Calculated properties

Ir₂Pd₂CoNi₃Si₄ (Fmm2) (under +1.5% shear between [010] and [100]) was studied in r2SCAN+SOC, where its near-Fermi-level density of states (DOS, window half-width ≈ 0.4 eV) equals 0.491 states/eV per atom.

Within LAK, InSb (Cmcm) is found to have a near-Fermi-level density of states (DOS, window half-width ≈ 0.4 eV) of 0.365 states/eV per atom.

Within r2SCAN+D3(BJ), TaWV₂Se₈ (Imm2) (ISPIN = 1) is found to have a near-Fermi-level density of states (DOS, window half-width ≈ 0.4 eV) of 0.611 states/eV per atom and a total energy referenced to the ferromagnetically initialised calculation of 190.4 meV per V atom.

Within r2SCAN+rVV10, Ga2AlN2P (P63mc) is found to have a near-Fermi-level density of states (DOS, window half-width ≈ 0.4 eV) of 0.053 states/eV per atom.